| formula | space group | case | functional | remark | result |
|---|---|---|---|---|---|
| Ga2Al6As5Sb3 | Cm | neutral Sb-on-As antisite (site 3 of 5), 48-atom cell, from the pure elements | hybrid DFT (HSE06) | doubtful: it includes the strain energy of another functional's geometry | ΔE$_f$ 0.69 eV |
| WNiSi | Pnma | (001) surface, 10.4 Å film | r2SCAN+rVV10 | - | E$_{vac}$ − E$_F$ 4.66 eV |
| Al4 Mg1 Pd5 | P4/mmm, no. 123 | - | DFT (PBEsol) | - | bulk elastic modulus 146 GPa |
| Li2CdSiTe2Se2 | C2 | - | r2SCAN0 | - | formation energy referenced to the I$\bar{4}$2m phases of Li$_2$CdSiSe$_4$ and Li$_2$CdSiTe$_4$ 6.678 meV per atom |
| Au3 K1 Sn3 (100) surface | Pmmn, no. 59 | 9.3 Å film | vdW-DF-C09 | doubtful: it includes the strain energy of another functional's geometry | surface energy per unit area 0.80 J m-2 |
| Ga3 O14 Sb1 Si2 Sr3 | P321, no. 150 | - | hybrid DFT (HSE06) | - | ΔH$_f$ -2.56 eV atom⁻¹ |
| Co1 Cu3 In6 | P3m1, no. 156 | - | BEEF-vdW | doubtful: it includes the strain energy of another functional's geometry | ΔH$_f$ 0.09 eV atom⁻¹ |
| Ca1 Sr2 | I4/mmm, no. 139 | - | DFT (PBEsol) | - | near-Fermi-level density of states (DOS, window half-width ≈ 0.2 eV) 1.264 states/eV per atom |
| Rh1 Si3 Y2 | P6$_3$/mmc, no. 194 | - | DFT (r2SCAN) | - | ΔH$_f$ -1.01 eV atom⁻¹ |
| Al4 Fe5 Si1 | P4/mmm, no. 123 | - | MACE-MPA-0 (machine-learned potential) | - | volume 11.3 Å³ per atom |
| La1 Pt1 Sn1 | P31m, no. 157 | Al$_{\mathrm{Sn}}$, 1 in 9 | PET-OMat-S (machine-learned potential) | - | substitution energy -0.04 eV |
| Be4B | P4/nmm | (100) surface, 8.3 Å film | BEEF-vdW | - | E$_{vac}$ − E$_F$ 5.08 eV |
| Co3 In3 Ni4 | P2/m, no. 10 | - | hybrid DFT (HSE06) | - | net magnetization 0.78 μB per atom |
| Hf1 Se8 Ta2 Zr1 | C2/m, no. 12 | freestanding sheet, 2 layers | BEEF-vdW | - | E$_{vac}$ − E$_F$ 5.17 eV |
| Cl8 Ge2 Sn1 | C2/m, no. 12 | - | vdW-DF-cx | - | m$_h$* (harmonic average over directions) 0.899 mₑ |
| Y2IrNi3As4 | P-4m2 | - | DFT (r2SCAN) | - | a 4.174 Å; lattice parameter c 9.398 Å |